Calculated properties

ordered Mg<sub>0.5</sub>Zn<sub>0.5</sub>O (space group I4<sub>1</sub>/amd), at 7.5 GPa by HSE06+BSE → index of refraction at 589 nm (excitons included) 1.950